Calculated properties

scheelite-type lutetium orthovanadate, ion: Lu, by: vacancy, directions: 3 | r²SCAN+U (on a learned potential's structures, which DFT didn't relax again where its forces were small, with any size correction from that potential's own relaxations) | E_m (Lu vacancy, 3D): 2.99 eV